DFT results

ωB97X-D3(BJ) run on reactant complex of the gas-phase reaction Al(CH3CH(CH3)O)(CH3)2 + SiH3NHSiH3 → Al(N(SiH3)2)(CH3)2 + CH3CH(CH3)OH, singlet; second reactant: a molecular model of an imide bridge; surface modeled: silicon nitride finished: Al-O distance (bond that the reaction breaks) = 1.74 Å, Al-O Mayer bond order (bond that the reaction breaks) = 1.03, H-N distance (bond that the reaction breaks) = 1.02 Å, H-N Mayer bond order (bond that the reaction breaks) = 0.87, Al-N distance (bond that the reaction forms) = 2.07 Å, Al-N Mayer bond order (bond that the reaction forms) = 0.45